Simulation summary

Zn3Ga2AlIn3O12 (space group Cm, No. 8) was studied in DFT-PBEsol, where its mean Ga–neighbor distance (5 nearest neighbors) equals 1.941 Å and its mean Al–neighbor distance (5 nearest neighbors) equals 1.871 Å.